compound	space group	case	functional	highest zone-center phonon frequency of the computed cell [cm⁻¹]
Co<sub>2</sub>Pd<sub>2</sub>BiSbAs<sub>2</sub>	Pmm2	SL with (m, n) = (1, 1)	PET-OMat-S (machine-learned potential)	251.5
Na<sub>2</sub>BiSbS<sub>3</sub>Se	Imm2	SL with (m, n) = (1, 1)	PET-OMAD-S (machine-learned potential)	245.1
CsRbCu<sub>2</sub>S<sub>4</sub>	Amm2	SL with (m, n) = (1, 1)	PET-OMAD-S (machine-learned potential)	392.4
ordered Zr<sub>0.5</sub>Hf<sub>0.5</sub>Ge	Pmmm	-	PET-MAD-S 1.6 (machine-learned potential)	246.6
Na2BiSbS3Te	Cm	1 + 1 superlattice	PET-OMat-S (machine-learned potential)	222.4
InAl<sub>2</sub>N<sub>2</sub>Sb	Imm2	-	MACE-MPA-0 (machine-learned potential)	683.6
LaBiTe<sub>2</sub>F<sub>2</sub>	P3m1	SL with (m, n) = (1, 1)	PET-MAD-S 1.6 (machine-learned potential)	218.7
ordered AlSb<sub>0.25</sub>As<sub>0.75</sub>	P3m1	-	GFN1-xTB (tight binding)	404.9
NaAgO	Pmmm	SL with (m, n) = (1, 1)	PBEsol	619.2
Mo<sub>2</sub>S<sub>2</sub>TeSe	P3m1	SL with (m, n) = (1, 1)	PBE+D3(BJ)	428.1
MoWS<sub>3</sub>Se	P3m1	SL with (m, n) = (1, 1)	PBE+D3(BJ)	442.5
AsSI	Pnma	-	PET-OMat-S+D3(BJ) (machine-learned potential)	364.7
TiSiGe<sub>2</sub>	P-4m2	-	PBE	320.2
SnPbZrRuO<sub>6</sub>	R3m	SL with (m, n) = (1, 1)	MACE-MPA-0 (machine-learned potential)	732.1
Mg3AsP	P3m1	1 + 1 superlattice	MACE-MPA-0 (machine-learned potential)	309.1
ZrSnSe<sub>4</sub>	Cmmm	-	PET-OMat-S (machine-learned potential)	221.4